First-principles data

crystal  space group  functional  calculated lowest direct bandgap [eV]
C10H6Se2  P-1  M05-2X  5.544